Simulation summary

Calculations on an ordered monolayer of the carboxylic acid C9H18O2 (R-COOH → RCOO* + H*, R = octyl, H* on a surface anion) on bare tetragonal SrTiO3(001), TiO2-ended with r2SCAN+rVV10 on rev-vdW-DF2 geometries (remark: this kind of calculation missed its lab check) yield a packing density with the lowest energy per molecule (out of 3.3 and 4.95) of 3.30 molecules/nm².
Calculations on an ordered monolayer of the phosphonic acid C11H25O3P (R-PO(OH)2 → RPO3H* + H*, R = undecyl, H* on a surface anion) on uncoated AlN(10-10) substrate with optB88-vdW on rev-vdW-DF2 geometries (remark: this kind of calculation missed its lab check; at one density or more, protons moved, so the layer isn't quite the equation's product; at one density or more, the molecules pull a cation off the surface, and may etch it) yield a packing density with the lowest energy per molecule (out of 2.59, 3.24 and 4.32) of 3.24 molecules/nm².
With optB88-vdW on rev-vdW-DF2 geometries, we obtain for an ordered monolayer of the thiol C11H22S (R-SH → RS* + H*, R = undec-10-enyl, H* on a surface anion) on clean (001) surface of monoclinic HfO2 (remark: this kind of calculation missed its lab check; at one density or more, includes a rearrangement of the surface) a packing density with the lowest energy per molecule (out of 2.53 and 3.79) of 2.53 molecules/nm².
With optB88-vdW on rev-vdW-DF2 geometries, we obtain for an ordered monolayer of the thiol C6HF5S (R-SH → RS* + ½ H2, R = pentafluorophenyl) on bare NiAl(110) (remark: this kind of calculation missed its lab check) a packing density with the lowest energy per molecule (out of 2.89, 3.46 and 4.33) of 3.46 molecules/nm².
With r2SCAN+rVV10 on rev-vdW-DF2 geometries, we obtain for an ordered monolayer of the alkyne C8H6 (Si-H* + R-C≡CH → Si-CH=CHR*, R = phenyl) on H–Si(110) (one H on each surface Si) (remark: this kind of calculation missed its lab check) a packing density with the lowest energy per molecule (out of 3.19 and 4.79) of 4.79 molecules/nm².
With r2SCAN+rVV10 on rev-vdW-DF2 geometries, we obtain for an ordered monolayer of the sulfonic acid C8H18O3S (R-SO3H → RSO3* + ½ H2, R = octyl) on pristine (110) facet of Ta (remark: this kind of calculation missed its lab check) a packing density with the lowest energy per molecule (out of 3.72, 4.35 and 5.21) of 3.72 molecules/nm².
Calculations on an ordered monolayer of the carboxylic acid C7H6O2 (R-COOH → RCOO* + H*, R = phenyl, H* on a surface anion) on clean (001) surface of monoclinic ZrO2 with rev-vdW-DF2 (remark: this kind of calculation missed its lab check; at one density or more, includes a rearrangement of the surface) yield a packing density with the lowest energy per molecule (out of 2.48 and 3.73) of 2.48 molecules/nm².
Calculations on an ordered monolayer of the thiol C6HF5S (R-SH → RS* + ½ H2, R = pentafluorophenyl) on uncoated TiN(100) substrate with optB88-vdW on rev-vdW-DF2 geometries (remark: this kind of calculation missed its lab check) yield a packing density with the lowest energy per molecule (out of 2.8, 3.2 and 3.74) of 2.80 molecules/nm².